DFT results

Formula	Space group	System	Functional	Result
Ca2MnO5Zn	Ima2, orthorhombic	-	SCAN	V/N 12 Å³/atom
Gd2Mn2O7	P21	-	DFT-r2SCAN	shear modulus 93 GPa; elastic modulus 239 GPa
As2Fe5Ge2	P42/m, tetragonal	-	DFT-r2SCAN	density ρ 7.46 g/cc; cohesive energy 4.10 eV/atom; density of states at the Fermi level 0.465 per eV per atom
La3N8Ta3	P21/c, monoclinic	-	DFT-HSE06	calculated smallest direct band-gap energy Eg,dir 0.52 eV; calculated electronic band gap Eg with SOC included 0.51 eV
SnTe	Cmcm	-	rev-vdW-DF2	elongation of the Wulff shape 1
Mo2O11V2	C2/m, monoclinic	-	r²SCAN+rVV10	density ρ 3.93 g/cc; E_hull (compound itself excluded from the hull) 32 meV per atom; cohesive energy 5.80 eV/atom
rock-salt BaO	Fm-3m	-	the study of doping limits (r²SCAN+rVV10, against HSE06's band edges)	E_pin(p-type) − E_VBM 0.16 eV; n-type dopability limit below the conduction-band minimum (CBM) -0.88 eV
CaSn2Bi	Cmcm	(010) surface	r²SCAN+rVV10	specific surface energy 0.7 J/m^2